compound	symmetry	theory	enthalpy of formation [eV atom⁻¹]
triclinic Cd₁₅AlGe₁₅BiAs₃₂	P1	HSEsol	-0.11
orthorhombic GdHfTaO₆	Pna2₁	HSE06 hybrid DFT	-3.43
orthorhombic WPt₂	Cmcm	r2SCAN meta-GGA	-0.34
orthorhombic NaPd₃Si₂	Imma	r2SCAN meta-GGA	-0.63
tetragonal CsBa₄Nb₁₃O₂₂	I4mm	r2SCAN meta-GGA	-2.69
rhombohedral Sr₂Sc₂O₅	R-3m	r2SCAN+rVV10	-3.34
orthorhombic CsRbLaPd₅As₂	Cmcm	r2SCAN meta-GGA	-0.69
hexagonal YZnAsO	P6₃mc	r2SCAN+rVV10	-1.95